DFT results

orthorhombic Cs2SeS2 (#36), -3% strain along [001], no Poisson relaxation
functional: SOGGA11
remark: doubtful: it relaxed to a cell whose proportions differ from the given one's by over 8%
theoretical minimum vertical band gap: 1.469 eV

triclinic SnSeTe (#1), same cell size and shape as GeSeTe
functional: HSE06+D3(BJ)
theoretical minimum vertical band gap: 1.057 eV

monoclinic GeSi5 (#13)
functional: PBEsol
theoretical minimum vertical band gap: 0.411 eV

trigonal HgInTeI (#156), biaxially strained by -1.6% in the (0001) plane
functional: HSE06+D3
theoretical minimum vertical band gap: 1.712 eV
directionally averaged hole effective mass (harmonic mean): 0.382 m0
energy relative to the unstrained structure: 2.402 meV/atom
avg. in-plane stress (+ = tension): -0.800 GPa

monoclinic InGaAl2BAs5 (#8)
functional: B1WC
theoretical minimum vertical band gap: 1.345 eV

Mg2P2O7 (P21/c)
functional: r2SCAN0
theoretical minimum vertical band gap: 8.956 eV

double perovskite Ba2YSbO6 (Fm-3m), +2.25% shear strain between [110] and [001]
functional: r2SCAN0
theoretical minimum vertical band gap: 6.972 eV

orthorhombic AuNCO (#63)
functional: evGW0@r2SCAN
theoretical minimum vertical band gap: 2.344 eV

monoclinic ZnHg2S2Se (#5)
functional: HSE06
theoretical minimum vertical band gap: 1.834 eV

RbKBrI (P4/mmm), +1.6% biaxial strain in the (110) plane, other dimensions held
functional: LDA
theoretical minimum vertical band gap: 3.682 eV

trigonal Ge3SSe5 (#157)
functional: HSEsol
theoretical minimum vertical band gap: 0.975 eV

monoclinic ordered Sn0.5Ge0.5O (#7), biaxially strained by -0.5% in the (010) plane
functional: rev-vdW-DF2
theoretical minimum vertical band gap: 2.276 eV

Ba2TiGeO6 (P4/mmm)
functional: evGW0@PBEsol
theoretical minimum vertical band gap: 4.696 eV
median optical transition energy: 10.71 eV

Pb4H6Cl10Si4 (P-1), at 3 GPa
functional: HSE06+D3(BJ)
theoretical minimum vertical band gap: 2.439 eV

monoclinic C18H12N2O2 (#5)
functional: HISS
theoretical minimum vertical band gap: 4.049 eV

trigonal ordered Ti0.25Zr0.75S0.25Se1.75 (#156)
functional: HSE06+D3(BJ)
theoretical minimum vertical band gap: 0.897 eV